Simulation summary

r²SCAN ΔSCF on r²SCAN+rVV10 geometries predicts that an N atom (in C2CoNO3; bonded to O and Co) of the adsorbed product of the step Co(CO)3(NO) → Co(CO)2(NO)* + CO on β-Si<sub>3</sub>N<sub>4</sub>(0001) surface with 6.0 NH<sub>2</sub> and 6.0 NH groups per nm² (coverage = 0.67/nm2) (remark: its lab check passed, but had no case like this; the product may have lower forms; less sure, as electrons probably drifted into a level that the hole pulls down) has a core-level N 1s binding energy (from the vacuum level of the adsorbate-free surface, calibrated to one measured line) of 405.24 eV, a core-level N 1s binding-energy shift (relative to the substrate's own line) of 4.82 eV and a final-state (screening) part of the N 1s shift (relative to the substrate's own line) of -0.25 eV.